Relaxed structures from a DFT study of a neutral Te atom on As's site in clean GaAs(001)-c(4×4)β

They can include metastable forms and reference structures, such as a clean host or a free molecule. Learned potentials proposed many of the starting structures, and made any amorphous part.

A slab (As61Ga48H12Te), relaxed in r2SCAN+rVV10 with the first 28 atoms held:
122
Lattice="11.2954 0 0 0 11.2954 0 0 0 32.5" pbc="T T F"
H 3.413 0.589 6
H 9.061 0.589 6
H 5.058 2.235 6
H 10.706 2.235 6
H 0.589 3.413 6
H 6.237 3.413 6
H 3.413 6.237 6
H 9.061 6.237 6
H 5.058 7.882 6
H 10.706 7.882 6
H 0.589 9.061 6
H 6.237 9.061 6
As 4.236 1.412 6.994
As 9.883 1.412 6.994
As 1.412 4.236 6.994
As 7.06 4.236 6.994
As 4.236 7.06 6.994
As 9.883 7.06 6.994
As 1.412 9.883 6.994
As 7.06 9.883 6.994
Ga 0 0 8.406
Ga 5.648 0 8.406
Ga 2.824 2.824 8.406
Ga 8.472 2.824 8.406
Ga 0 5.648 8.406
Ga 5.648 5.648 8.406
Ga 2.824 8.472 8.406
Ga 8.472 8.472 8.406
As 1.423 1.373 9.812
As 7.07 1.373 9.821
As 4.197 4.246 9.822
As 9.845 4.246 9.815
As 1.423 7.021 9.821
As 7.071 7.021 9.813
As 4.196 9.895 9.815
As 9.845 9.894 9.822
Ga 5.611 2.786 11.204
Ga 11.259 2.784 11.191
Ga 5.61 8.433 11.19
Ga 11.257 8.432 11.204
Ga 2.75 5.574 11.271
Ga 8.396 5.574 11.257
Ga 2.747 11.223 11.257
Ga 8.395 11.22 11.271
As 4.184 1.363 12.619
As 9.845 1.37 12.619
As 4.198 7.021 12.62
As 9.831 7.008 12.621
As 1.341 4.162 12.663
As 6.999 4.176 12.665
As 1.349 9.823 12.663
As 6.986 9.809 12.664
Ga 2.777 2.76 14.056
Ga 8.441 2.773 14.051
Ga 5.595 5.612 14.056
Ga 11.222 5.588 14.051
Ga 2.791 8.424 14.051
Ga 8.417 8.4 14.056
Ga 5.571 11.238 14.051
Ga 11.235 11.252 14.056
As 7.009 1.355 15.424
As 1.362 7.003 15.424
As 1.362 1.355 15.48
As 4.184 4.191 15.45
As 9.827 4.185 15.499
As 7.009 7.003 15.493
As 4.179 9.833 15.499
As 9.821 9.828 15.45
Ga 5.616 2.772 16.834
Ga 2.766 5.611 16.843
Ga 11.244 8.4 16.834
Ga 8.392 11.238 16.843
Ga 11.253 2.763 16.905
Ga 8.411 5.593 16.927
Ga 5.599 8.416 16.919
Ga 2.757 11.247 16.914
As 9.788 1.335 18.274
As 4.224 1.382 18.273
As 6.988 4.147 18.305
As 1.38 4.222 18.281
As 4.151 6.991 18.3
As 9.862 7.022 18.298
As 1.332 9.786 18.281
As 7.019 9.859 18.307
Ga 2.924 2.921 19.642
Ga 11.085 11.088 19.642
Ga 8.396 2.731 19.729
Ga 5.54 5.54 19.706
Ga 11.276 5.616 19.729
Ga 2.734 8.394 19.73
Ga 8.472 8.467 19.706
Ga 5.613 11.278 19.73
As 7.008 7.002 20.952
Te 1.361 1.352 21.076
As 9.876 4.133 21.055
As 4.133 9.876 21.06
As 7.005 1.356 21.21
As 1.358 7.004 21.21
As 4.196 4.196 21.291
As 9.813 9.813 21.292
Ga 8.419 5.591 22.294
Ga 5.595 8.416 22.291
Ga 8.489 0.099 22.716
Ga 5.52 2.614 22.717
Ga 11.153 2.856 22.713
Ga 2.614 5.519 22.716
Ga 0.099 8.489 22.717
Ga 2.86 11.147 22.725
As 7.119 4.281 23.858
As 9.728 6.89 23.859
As 4.284 7.117 23.853
As 6.891 9.726 23.855
As 10.01 1.323 24.21
As 4.002 1.39 24.215
As 1.392 3.997 24.211
As 1.325 10.005 24.217
As 8.888 3.294 25.303
As 10.716 5.119 25.302
As 6.104 6.108 25.259
As 7.9 7.904 25.259
As 3.298 8.886 25.302
As 5.122 10.713 25.302

A slab (As61Ga48H12Te), relaxed in r2SCAN+rVV10 with the first 28 atoms held:
122
Lattice="11.2954 0 0 0 11.2954 0 0 0 32.5" pbc="T T F"
H 3.413 0.589 6
H 9.061 0.589 6
H 5.058 2.235 6
H 10.706 2.235 6
H 0.589 3.413 6
H 6.237 3.413 6
H 3.413 6.237 6
H 9.061 6.237 6
H 5.058 7.882 6
H 10.706 7.882 6
H 0.589 9.061 6
H 6.237 9.061 6
As 4.236 1.412 6.994
As 9.883 1.412 6.994
As 1.412 4.236 6.994
As 7.06 4.236 6.994
As 4.236 7.06 6.994
As 9.883 7.06 6.994
As 1.412 9.883 6.994
As 7.06 9.883 6.994
Ga 0 0 8.406
Ga 5.648 0 8.406
Ga 2.824 2.824 8.406
Ga 8.472 2.824 8.406
Ga 0 5.648 8.406
Ga 5.648 5.648 8.406
Ga 2.824 8.472 8.406
Ga 8.472 8.472 8.406
As 1.423 1.372 9.815
As 7.07 1.375 9.819
As 4.199 4.246 9.821
As 9.844 4.247 9.814
As 1.423 7.022 9.821
As 7.071 7.02 9.813
As 4.195 9.895 9.815
As 9.846 9.894 9.822
Ga 5.606 2.781 11.204
Ga 11.253 2.784 11.19
Ga 5.608 8.43 11.188
Ga 11.26 8.435 11.207
Ga 2.753 5.575 11.267
Ga 8.4 5.577 11.258
Ga 2.746 11.219 11.263
Ga 8.398 11.226 11.267
As 4.184 1.36 12.626
As 9.844 1.371 12.626
As 4.195 7.021 12.624
As 9.835 7.012 12.623
As 1.34 4.165 12.653
As 6.998 4.174 12.66
As 1.349 9.821 12.674
As 6.987 9.812 12.651
Ga 2.755 2.752 14.049
Ga 5.597 5.606 14.049
Ga 11.242 5.6 14.049
Ga 8.425 8.422 14.046
Ga 5.571 11.222 14.05
Ga 8.431 2.776 14.052
Ga 2.789 8.418 14.067
Ga 11.239 11.256 14.069
As 7.021 1.328 15.427
As 4.154 4.202 15.434
As 1.361 1.353 15.497
As 9.855 4.173 15.481
As 1.363 7.004 15.453
As 6.997 7.031 15.472
As 4.177 9.831 15.508
As 9.825 9.832 15.462
Ga 5.474 2.647 16.749
Ga 8.538 5.721 16.819
Ga 11.261 2.767 16.939
Ga 2.749 5.591 16.883
Ga 5.601 8.427 16.94
Ga 11.262 8.431 16.867
Ga 2.751 11.229 16.941
Ga 8.41 11.23 16.883
As 9.843 1.298 18.304
As 4.173 1.367 18.329
Te 6.991 4.146 18.333
As 1.388 4.193 18.323
As 4.125 7.014 18.306
As 9.889 7.05 18.334
As 1.325 9.813 18.324
As 7.021 9.858 18.326
Ga 8.477 8.49 19.74
Ga 2.781 2.794 19.779
Ga 11.284 5.599 19.752
Ga 2.726 8.419 19.756
Ga 11.228 11.201 19.789
Ga 5.603 11.262 19.751
Ga 8.547 2.597 19.892
Ga 5.392 5.66 19.878
As 7.016 7.027 21.014
As 1.358 1.354 21.1
As 9.933 4.123 21.13
As 4.112 9.899 21.089
As 1.357 7.003 21.226
As 6.995 1.321 21.26
As 4.136 4.154 21.329
As 9.838 9.834 21.296
Ga 8.426 5.568 22.335
Ga 5.578 8.455 22.34
Ga 0.022 2.714 22.634
Ga 2.723 11.285 22.601
Ga 0.091 8.492 22.732
Ga 8.504 0.065 22.763
Ga 5.521 2.626 22.759
Ga 2.6 5.519 22.761
As 7.122 4.268 23.892
As 9.734 6.881 23.882
As 4.268 7.129 23.878
As 6.884 9.735 23.911
As 10.048 1.324 24.193
As 3.965 1.379 24.182
As 1.386 3.974 24.221
As 1.329 10.04 24.175
As 8.922 3.258 25.302
As 10.727 5.085 25.309
As 6.095 6.106 25.275
As 7.898 7.887 25.285
As 3.26 8.924 25.297
As 5.074 10.744 25.313

A slab (As61Ga48H12Te), relaxed in r2SCAN+rVV10 with the first 28 atoms held:
122
Lattice="11.2954 0 0 0 11.2954 0 0 0 32.5" pbc="T T F"
H 3.413 0.589 6
H 9.061 0.589 6
H 5.058 2.235 6
H 10.706 2.235 6
H 0.589 3.413 6
H 6.237 3.413 6
H 3.413 6.237 6
H 9.061 6.237 6
H 5.058 7.882 6
H 10.706 7.882 6
H 0.589 9.061 6
H 6.237 9.061 6
As 4.236 1.412 6.994
As 9.883 1.412 6.994
As 1.412 4.236 6.994
As 7.06 4.236 6.994
As 4.236 7.06 6.994
As 9.883 7.06 6.994
As 1.412 9.883 6.994
As 7.06 9.883 6.994
Ga 0 0 8.406
Ga 5.648 0 8.406
Ga 2.824 2.824 8.406
Ga 8.472 2.824 8.406
Ga 0 5.648 8.406
Ga 5.648 5.648 8.406
Ga 2.824 8.472 8.406
Ga 8.472 8.472 8.406
As 1.423 1.373 9.819
As 7.071 1.373 9.813
As 4.196 4.246 9.824
As 9.847 4.244 9.818
As 1.424 7.02 9.812
As 7.071 7.021 9.813
As 4.194 9.897 9.818
As 9.845 9.895 9.824
Ga 5.604 2.768 11.199
Ga 11.258 2.784 11.205
Ga 5.612 8.432 11.186
Ga 11.276 8.44 11.198
Ga 2.731 5.566 11.265
Ga 8.395 5.575 11.254
Ga 2.748 11.223 11.271
Ga 8.403 11.238 11.266
As 4.185 1.361 12.636
As 9.845 1.373 12.636
As 4.167 7.035 12.606
As 9.863 6.995 12.606
As 7.013 4.146 12.652
As 1.339 4.161 12.68
As 1.351 9.824 12.68
As 6.974 9.838 12.652
Ga 5.468 5.487 13.953
Ga 8.545 8.527 13.952
Ga 2.761 2.744 14.082
Ga 8.436 2.76 14.09
Ga 11.236 5.594 14.089
Ga 2.777 8.419 14.088
Ga 5.578 11.253 14.089
Ga 11.252 11.268 14.082
As 1.362 1.355 15.515
As 7.01 1.355 15.471
As 4.157 4.164 15.492
As 9.852 4.161 15.516
As 1.362 7.003 15.47
Te 7.01 7.002 15.517
As 4.154 9.858 15.515
As 9.848 9.855 15.492
Ga 5.601 2.755 16.894
Ga 2.749 5.595 16.903
Ga 11.262 8.416 16.894
Ga 8.41 11.255 16.903
Ga 11.262 2.754 16.968
Ga 2.749 11.256 16.977
Ga 8.541 5.465 17.106
Ga 5.47 8.545 17.097
As 9.819 1.324 18.336
As 4.195 1.394 18.336
As 1.391 4.192 18.343
As 1.322 9.816 18.343
As 6.973 4.118 18.373
As 4.121 6.976 18.367
As 9.893 7.038 18.367
As 7.035 9.889 18.374
Ga 5.594 0 19.792
Ga 8.417 2.715 19.792
Ga 2.796 2.793 19.803
Ga 5.531 5.534 19.779
Ga 11.293 5.596 19.793
Ga 2.718 8.414 19.792
Ga 8.48 8.477 19.779
Ga 11.216 11.218 19.803
As 7.006 7.005 21.002
As 1.359 1.357 21.112
As 9.901 4.109 21.105
As 4.109 9.902 21.105
As 7.006 1.357 21.257
As 4.169 4.169 21.31
As 1.359 7.005 21.257
As 9.842 9.842 21.309
Ga 8.434 5.575 22.331
Ga 5.576 8.436 22.329
Ga 11.291 2.721 22.621
Ga 2.72 11.29 22.622
Ga 8.501 0.089 22.755
Ga 5.512 2.626 22.755
Ga 2.626 5.51 22.755
Ga 0.091 8.501 22.754
As 7.122 4.278 23.888
As 9.732 6.889 23.885
As 4.279 7.122 23.885
As 6.889 9.732 23.885
As 10.038 1.338 24.198
As 3.976 1.377 24.199
As 1.377 3.974 24.199
As 1.338 10.036 24.2
As 8.916 3.28 25.306
As 10.731 5.096 25.306
As 6.109 6.111 25.283
As 7.902 7.903 25.283
As 3.281 8.914 25.306
As 5.097 10.731 25.305

A slab (As61Ga48H12Te), relaxed in r2SCAN+rVV10 with the first 28 atoms held:
122
Lattice="11.2954 0 0 0 11.2954 0 0 0 32.5" pbc="T T F"
H 3.413 0.589 6
H 9.061 0.589 6
H 5.058 2.235 6
H 10.706 2.235 6
H 0.589 3.413 6
H 6.237 3.413 6
H 3.413 6.237 6
H 9.061 6.237 6
H 5.058 7.882 6
H 10.706 7.882 6
H 0.589 9.061 6
H 6.237 9.061 6
As 4.236 1.412 6.994
As 9.883 1.412 6.994
As 1.412 4.236 6.994
As 7.06 4.236 6.994
As 4.236 7.06 6.994
As 9.883 7.06 6.994
As 1.412 9.883 6.994
As 7.06 9.883 6.994
Ga 0 0 8.406
Ga 5.648 0 8.406
Ga 2.824 2.824 8.406
Ga 8.472 2.824 8.406
Ga 0 5.648 8.406
Ga 5.648 5.648 8.406
Ga 2.824 8.472 8.406
Ga 8.472 8.472 8.406
As 1.422 1.373 9.817
As 7.071 1.372 9.824
As 4.197 4.247 9.821
As 9.846 4.246 9.807
As 1.421 7.022 9.824
As 7.071 7.021 9.815
As 4.196 9.896 9.807
As 9.845 9.894 9.826
Ga 5.607 2.788 11.201
Ga 11.242 2.778 11.189
Ga 11.257 8.433 11.215
Ga 5.618 8.451 11.185
Ga 2.751 5.571 11.268
Ga 8.413 5.579 11.253
Ga 2.741 11.204 11.254
Ga 8.397 11.221 11.28
As 4.198 1.334 12.61
As 9.841 1.37 12.635
As 4.183 7.049 12.606
As 9.834 7.011 12.634
As 1.314 4.176 12.655
As 7.024 4.163 12.653
As 1.346 9.82 12.679
As 6.99 9.813 12.676
Ga 2.647 2.628 13.964
Ga 5.72 5.738 13.959
Ga 8.448 2.774 14.087
Ga 11.21 5.593 14.088
Ga 2.79 8.432 14.087
Ga 8.433 8.417 14.078
Ga 5.575 11.227 14.087
Ga 11.224 11.242 14.082
As 1.334 1.328 15.529
As 7.036 1.327 15.455
Te 4.178 4.192 15.479
As 9.826 4.186 15.526
As 1.334 7.031 15.457
As 7.035 7.03 15.53
As 4.178 9.833 15.525
As 9.822 9.831 15.48
Ga 11.233 8.432 16.904
Ga 8.424 11.229 16.91
Ga 5.731 2.634 17.025
Ga 11.233 2.77 16.961
Ga 8.422 5.593 16.969
Ga 2.627 5.728 17.037
Ga 5.598 8.43 16.961
Ga 2.764 11.228 16.968
As 9.815 1.327 18.336
As 9.858 7.026 18.339
As 1.321 9.816 18.344
As 7.02 9.859 18.346
As 4.181 1.364 18.363
As 1.358 4.182 18.372
As 7.013 4.164 18.374
As 4.164 7.02 18.369
Ga 8.428 2.732 19.794
Ga 2.798 2.799 19.819
Ga 5.521 5.527 19.778
Ga 11.249 5.608 19.795
Ga 2.731 8.43 19.795
Ga 8.479 8.48 19.761
Ga 11.214 11.22 19.801
Ga 5.601 11.256 19.794
As 7.004 7.005 20.994
As 1.356 1.358 21.113
As 9.898 4.112 21.128
As 4.108 9.901 21.128
As 7.005 1.356 21.24
As 1.353 7.008 21.24
As 4.169 4.172 21.318
As 9.838 9.841 21.302
Ga 8.422 5.58 22.337
Ga 5.578 8.425 22.336
Ga 2.717 0.001 22.63
Ga 0.001 2.721 22.63
Ga 8.498 0.09 22.746
Ga 0.087 8.502 22.747
Ga 5.516 2.62 22.753
Ga 2.616 5.518 22.753
As 7.118 4.275 23.892
As 9.73 6.891 23.886
As 4.272 7.122 23.891
As 6.887 9.734 23.886
As 10.038 1.33 24.196
As 3.972 1.386 24.202
As 1.384 3.975 24.204
As 1.327 10.041 24.197
As 8.92 3.272 25.305
As 10.733 5.093 25.305
As 6.105 6.109 25.285
As 7.896 7.902 25.283
As 3.269 8.923 25.305
As 5.089 10.736 25.305

A slab (As61Ga48H12Te), relaxed in r2SCAN+rVV10 with the first 28 atoms held:
122
Lattice="11.2954 0 0 0 11.2954 0 0 0 32.5" pbc="T T F"
H 3.413 0.589 6
H 9.061 0.589 6
H 5.058 2.235 6
H 10.706 2.235 6
H 0.589 3.413 6
H 6.237 3.413 6
H 3.413 6.237 6
H 9.061 6.237 6
H 5.058 7.882 6
H 10.706 7.882 6
H 0.589 9.061 6
H 6.237 9.061 6
As 4.236 1.412 6.994
As 9.883 1.412 6.994
As 1.412 4.236 6.994
As 7.06 4.236 6.994
As 4.236 7.06 6.994
As 9.883 7.06 6.994
As 1.412 9.883 6.994
As 7.06 9.883 6.994
Ga 0 0 8.406
Ga 5.648 0 8.406
Ga 2.824 2.824 8.406
Ga 8.472 2.824 8.406
Ga 0 5.648 8.406
Ga 5.648 5.648 8.406
Ga 2.824 8.472 8.406
Ga 8.472 8.472 8.406
As 1.425 1.371 9.818
As 7.07 1.372 9.823
As 4.197 4.246 9.814
As 9.845 4.246 9.814
As 1.423 7.021 9.823
As 7.069 7.023 9.817
As 4.197 9.894 9.819
As 9.844 9.895 9.814
Ga 5.593 2.777 11.2
Ga 11.257 2.787 11.189
Ga 5.609 8.434 11.203
Ga 11.266 8.451 11.199
Ga 2.766 5.58 11.266
Ga 8.399 5.571 11.254
Ga 2.75 11.221 11.27
Ga 8.389 11.204 11.266
As 9.857 1.342 12.608
As 4.184 1.36 12.637
As 4.197 7.022 12.635
As 9.818 7.039 12.606
As 1.367 4.15 12.654
As 6.97 4.189 12.652
As 1.353 9.823 12.68
As 6.984 9.81 12.679
Ga 8.311 2.647 13.955
Ga 0.052 5.719 13.955
Ga 2.786 2.757 14.091
Ga 5.58 5.61 14.088
Ga 2.802 8.431 14.082
Ga 8.419 8.415 14.087
Ga 5.564 11.228 14.082
Ga 11.238 11.243 14.09
As 1.387 1.329 15.505
As 6.985 1.33 15.484
As 4.182 4.188 15.479
Te 9.826 4.187 15.527
As 1.386 7.027 15.484
As 6.985 7.028 15.507
As 4.18 9.832 15.527
As 9.824 9.83 15.479
Ga 5.587 2.77 16.896
Ga 2.775 5.589 16.903
Ga 11.247 8.43 16.896
Ga 8.415 11.229 16.903
Ga 5.587 8.429 16.971
Ga 2.777 11.228 16.976
Ga 0.084 2.636 17.098
Ga 8.281 5.725 17.107
As 4.199 1.39 18.336
As 4.15 6.989 18.338
As 1.326 9.812 18.343
As 7.021 9.861 18.346
As 9.803 1.296 18.365
As 6.958 4.135 18.374
As 1.419 4.207 18.372
As 9.875 7.053 18.367
Ga 8.415 2.74 19.791
Ga 2.817 2.786 19.823
Ga 5.508 5.535 19.782
Ga 11.268 5.598 19.791
Ga 2.738 8.406 19.772
Ga 8.477 8.5 19.783
Ga 11.222 11.197 19.823
Ga 5.601 11.276 19.772
As 7.005 7.005 20.995
As 1.361 1.354 21.113
As 9.9 4.11 21.116
As 4.111 9.899 21.098
As 7.005 1.356 21.239
As 1.36 7.005 21.239
As 4.172 4.17 21.329
As 9.841 9.838 21.329
Ga 8.427 5.58 22.334
Ga 5.577 8.434 22.327
Ga 0 2.715 22.626
Ga 2.725 11.284 22.618
Ga 8.498 0.099 22.754
Ga 5.52 2.62 22.756
Ga 2.616 5.511 22.755
Ga 0.096 8.491 22.756
As 7.125 4.274 23.892
As 9.737 6.885 23.888
As 4.273 7.124 23.882
As 6.886 9.737 23.882
As 10.04 1.334 24.201
As 3.973 1.377 24.194
As 1.38 3.971 24.201
As 1.337 10.037 24.195
As 8.923 3.275 25.308
As 10.737 5.091 25.309
As 6.106 6.114 25.277
As 7.902 7.907 25.277
As 3.275 8.917 25.304
As 5.091 10.734 25.304

A slab (As61Ga48H12Te), relaxed in r2SCAN+rVV10 with the first 28 atoms held:
122
Lattice="11.2954 0 0 0 11.2954 0 0 0 32.5" pbc="T T F"
H 3.413 0.589 6
H 9.061 0.589 6
H 5.058 2.235 6
H 10.706 2.235 6
H 0.589 3.413 6
H 6.237 3.413 6
H 3.413 6.237 6
H 9.061 6.237 6
H 5.058 7.882 6
H 10.706 7.882 6
H 0.589 9.061 6
H 6.237 9.061 6
As 4.236 1.412 6.994
As 9.883 1.412 6.994
As 1.412 4.236 6.994
As 7.06 4.236 6.994
As 4.236 7.06 6.994
As 9.883 7.06 6.994
As 1.412 9.883 6.994
As 7.06 9.883 6.994
Ga 0 0 8.406
Ga 5.648 0 8.406
Ga 2.824 2.824 8.406
Ga 8.472 2.824 8.406
Ga 0 5.648 8.406
Ga 5.648 5.648 8.406
Ga 2.824 8.472 8.406
Ga 8.472 8.472 8.406
As 1.424 1.373 9.807
As 7.071 1.373 9.819
As 4.195 4.248 9.825
As 9.846 4.246 9.817
As 1.423 7.021 9.825
As 7.071 7.021 9.806
As 4.196 9.894 9.817
As 9.846 9.893 9.825
Ga 5.613 2.782 11.2
Ga 11.275 2.792 11.188
Ga 5.604 8.417 11.186
Ga 11.258 8.432 11.215
Ga 2.749 5.574 11.28
Ga 8.403 5.589 11.253
Ga 2.732 11.214 11.255
Ga 8.394 11.224 11.268
As 4.159 1.374 12.61
As 9.872 1.359 12.609
As 4.195 7.019 12.633
As 9.835 7.01 12.634
As 1.342 4.167 12.678
As 6.986 4.199 12.654
As 1.349 9.818 12.679
As 7 9.785 12.653
Ga 8.563 2.898 13.962
Ga 5.45 11.115 13.963
Ga 2.76 2.756 14.087
Ga 5.595 5.623 14.085
Ga 11.237 5.607 14.08
Ga 2.776 8.405 14.08
Ga 8.418 8.389 14.085
Ga 11.253 11.257 14.088
As 1.362 1.355 15.514
Te 7.01 1.355 15.471
As 4.154 4.216 15.463
As 9.853 4.211 15.539
As 1.362 7.002 15.471
As 7.01 7.002 15.517
As 4.153 9.807 15.539
As 9.851 9.803 15.463
Ga 2.749 5.607 16.911
Ga 11.262 8.403 16.902
Ga 11.263 2.766 16.96
Ga 5.467 2.899 17.023
Ga 8.409 5.608 16.969
Ga 5.603 8.402 16.961
Ga 8.545 11.11 17.032
Ga 2.748 11.243 16.968
As 1.389 4.195 18.342
As 4.151 6.99 18.339
As 9.863 7.023 18.338
As 1.324 9.812 18.342
As 9.846 1.34 18.364
As 4.168 1.377 18.364
As 7 4.177 18.373
As 7.009 9.83 18.373
Ga 8.406 2.731 19.789
Ga 2.777 2.799 19.822
Ga 5.524 5.55 19.783
Ga 11.271 5.601 19.771
Ga 2.74 8.409 19.771
Ga 8.488 8.46 19.783
Ga 11.234 11.211 19.822
Ga 5.605 11.279 19.789
As 7.006 7.004 21.017
As 1.358 1.356 21.131
As 9.9 4.111 21.104
As 4.109 9.9 21.104
As 7.006 1.357 21.248
As 1.358 7.004 21.232
As 4.169 4.174 21.311
As 9.842 9.837 21.312
Ga 8.434 5.57 22.339
Ga 5.578 8.441 22.336
Ga 11.284 2.722 22.627
Ga 2.727 11.288 22.628
Ga 2.618 5.515 22.747
Ga 0.098 8.494 22.747
Ga 8.501 0.089 22.754
Ga 5.51 2.626 22.753
As 7.122 4.272 23.893
As 9.739 6.884 23.886
As 4.273 7.126 23.884
As 6.887 9.739 23.892
As 10.037 1.334 24.2
As 3.973 1.383 24.201
As 1.381 3.973 24.196
As 1.336 10.034 24.196
As 8.918 3.274 25.311
As 10.736 5.091 25.307
As 6.106 6.111 25.28
As 7.903 7.901 25.279
As 3.277 8.917 25.308
As 5.092 10.737 25.31

A slab (As61Ga48H12Te), relaxed in r2SCAN+rVV10 with the first 28 atoms held:
122
Lattice="11.2954 0 0 0 11.2954 0 0 0 32.5" pbc="T T F"
H 3.413 0.589 6
H 9.061 0.589 6
H 5.058 2.235 6
H 10.706 2.235 6
H 0.589 3.413 6
H 6.237 3.413 6
H 3.413 6.237 6
H 9.061 6.237 6
H 5.058 7.882 6
H 10.706 7.882 6
H 0.589 9.061 6
H 6.237 9.061 6
As 4.236 1.412 6.994
As 9.883 1.412 6.994
As 1.412 4.236 6.994
As 7.06 4.236 6.994
As 4.236 7.06 6.994
As 9.883 7.06 6.994
As 1.412 9.883 6.994
As 7.06 9.883 6.994
Ga 0 0 8.406
Ga 5.648 0 8.406
Ga 2.824 2.824 8.406
Ga 8.472 2.824 8.406
Ga 0 5.648 8.406
Ga 5.648 5.648 8.406
Ga 2.824 8.472 8.406
Ga 8.472 8.472 8.406
As 1.423 1.373 9.813
As 7.071 1.372 9.812
As 4.198 4.247 9.824
As 9.843 4.248 9.818
As 1.423 7.021 9.813
As 7.071 7.021 9.818
As 4.199 9.893 9.818
As 9.844 9.893 9.824
Ga 5.628 2.792 11.199
Ga 11.26 2.783 11.188
Ga 5.61 8.432 11.202
Ga 11.252 8.416 11.199
Ga 2.755 5.59 11.266
Ga 8.397 5.574 11.269
Ga 2.746 11.223 11.256
Ga 8.379 11.214 11.265
As 4.216 1.348 12.608
As 9.814 1.385 12.608
As 4.198 7.021 12.634
As 9.831 7.007 12.635
As 1.327 4.191 12.654
As 7 4.177 12.678
As 1.364 9.793 12.654
As 6.986 9.808 12.678
Ga 2.898 2.88 13.957
Ga 11.114 11.133 13.958
Ga 8.423 2.772 14.088
Ga 5.606 5.622 14.08
Ga 11.224 5.606 14.089
Ga 2.789 8.406 14.089
Ga 8.407 8.39 14.08
Ga 5.59 11.24 14.088
Te 1.363 1.354 15.515
As 7.01 1.354 15.469
As 4.206 4.212 15.492
As 9.801 4.21 15.515
As 1.362 7.002 15.47
As 7.01 7.002 15.518
As 4.205 9.808 15.516
As 9.799 9.806 15.492
Ga 5.612 2.765 16.894
Ga 2.759 5.605 16.903
Ga 11.252 8.404 16.894
Ga 8.399 11.245 16.903
Ga 8.397 5.608 16.977
Ga 5.615 8.402 16.969
Ga 11.117 2.898 17.097
Ga 2.894 11.112 17.106
As 6.985 4.149 18.345
As 4.153 6.987 18.338
As 9.861 7.026 18.338
As 7.023 9.857 18.345
As 9.786 1.313 18.364
As 4.228 1.404 18.364
As 1.402 4.224 18.371
As 1.311 9.783 18.37
Ga 8.391 2.741 19.794
Ga 2.793 2.789 19.819
Ga 5.528 5.529 19.761
Ga 11.266 5.622 19.793
Ga 2.744 8.387 19.793
Ga 8.484 8.48 19.761
Ga 11.219 11.22 19.819
Ga 5.621 11.269 19.794
As 7.007 7.004 20.988
As 1.358 1.356 21.119
As 9.897 4.113 21.106
As 4.112 9.898 21.105
As 7.006 1.357 21.26
As 4.173 4.172 21.308
As 1.358 7.005 21.26
As 9.838 9.838 21.308
Ga 8.429 5.581 22.329
Ga 5.583 8.429 22.325
Ga 11.288 2.723 22.622
Ga 2.723 11.286 22.624
Ga 8.506 0.091 22.756
Ga 5.506 2.623 22.756
Ga 2.623 5.504 22.756
Ga 0.092 8.505 22.756
As 7.122 4.276 23.886
As 9.734 6.888 23.885
As 4.278 7.122 23.881
As 6.888 9.734 23.882
As 10.048 1.33 24.198
As 3.964 1.384 24.199
As 1.386 3.962 24.199
As 1.331 10.046 24.2
As 8.92 3.274 25.302
As 10.735 5.09 25.301
As 6.107 6.11 25.282
As 7.901 7.905 25.282
As 3.278 8.917 25.3
As 5.093 10.734 25.301
